DFT results

[r2SCAN] FCC Cu symmetric tilt grain boundary (Σ33, rotation axis [1-10], GB plane (118)) (remark: not checked against measurements): bulk work of separation W_sep for the same planes as the GB = 3.65 J/m^2